First-principles data

| compound | space group | system | functional | result |
|---|---|---|---|---|
| cubic SZn | - | [001] axis strained uniaxially by +1.6% | Stillinger-Weber (force field) | lowest optical phonon at the zone centre (negative if imaginary) 470.0 cm⁻¹ |
| VNbO4 | P-4m2 | - | PET-OMat-S (machine-learned potential) | lowest optical phonon at the zone centre (negative if imaginary) -65.52 cm⁻¹ |
| ordered Hg0.375Zn0.625S | P3m1 | (0001) biaxial strain, ε = +1% | PBE | energy relative to the unstrained cell 1.268 meV/atom; mean in-plane stress, positive in tension 1.032 GPa |
| 2H-Se2W | P63/mmc | (0001) biaxial strain, ε = -2.4% | PBE+D3(BJ) | strain normal to the (0001) plane 0.948 % |
| ordered Ge1.5Si1.5N4 | C2 | - | PET-OMAD-S (machine-learned potential) | lowest optical phonon at the zone centre (negative if imaginary) 176.8 cm⁻¹ |
| WFePtNi | P4mm | - | WC | density of states within about 0.2 eV of the Fermi level 0.820 states/eV per atom; mean Fermi velocity 3.234 10⁵ m/s; spin polarisation near the Fermi level -36.36 %; largest spin moment on one atom 2.847 μB |
| OPb | - | 2D sheet | PBEsol | electron affinity 2.5 eV |
| TiV | Cmmm | - | PBE | lowest optical phonon at the zone centre (negative if imaginary) -69.92 cm⁻¹ |
| AlGaInO6Sc | R3 | - | LDA | theoretical smallest direct gap 3.013 eV |
| ordered Ge0.5Si0.5O2 | Cmmm | [001] axis strained uniaxially by -2% | PET-OMat-S (machine-learned potential) | energy relative to the unstrained cell 5.356 meV/atom; uniaxial stress, positive in tension -9.813 GPa |
| ordered CaCl0.4Br1.6 | P4/n | - | PBE | hole mass (harmonic mean over directions) 2.617 m_e |
| ordered Ge0.25Si0.75 | C2/m | at 4 gigapascals | GFN1-xTB (tight binding) | theoretical band gap 0.3 eV |